the β-Si₃N₄(10-10) surface bearing 4.5 NH₂ and 4.5 NH per nm², with adsorbed HCl (molecular adsorption, coverage 0.76 nm⁻²) was studied in RPA@PBEsol//r²SCAN+rVV10 (remark: not checked against measurements; at best metastable, as a reacted form is lower in r2SCAN+rVV10), where its E_ad (negative values indicate attraction to the surface) equals -0.13 eV.

Within ωB97M-V//r²SCAN+rVV10, GeCl4 adsorbed on a free monolayer of MoS2 (coverage 0.72 per nm², intact) (remark: not checked against measurements) is found to have an E_ad (negative values indicate attraction to the surface) of -0.49 eV.

the c-C5H6 adsorbate on the (111) facet of Ni was studied in rev-vdW-DF2 (remark: this method missed its lab check), where its adsorption energy, with more negative values meaning stronger binding equals -1.73 eV and its ΔE_f [CH₄(g)/H₂(g) reference] equals 4.27 eV.

acetylacetone (enol) adsorbed on hydroxylated anatase TiO2(001), with 4.7 terminal OH per nm² (molecular adsorption, coverage 0.78 nm⁻²) was studied in r²SCAN+rVV10 (remark: not checked against measurements; the real surface's reconstruction is left out), where its E_ad (negative values indicate attraction to the surface) equals -1.05 eV.